Calculated properties

- HgIBr3 (C2/m, no. 12): r²SCAN+rVV10 average volume per atom 38.0 Å³ per atom
- CsRbSeS (P3m1, no. 156): r²SCAN+rVV10 energy offset between the first and second valence bands 0.00 eV
- C10H22Cl4Cu2N2 (P2_1/c, no. 14): r²SCAN+rVV10 hydrostatic pressure coefficient of the energy gap 204 meV/GPa, calculated slope of E_g versus the natural logarithm of volume -3.44 eV, calculated direct-gap volume deformation potential a_V -3.52 eV, bulk modulus −V(∂P/∂V) 16.8 GPa
- Ti10Si3Sb3 (P-62m, no. 189): DFT (r2SCAN) B_0 129 GPa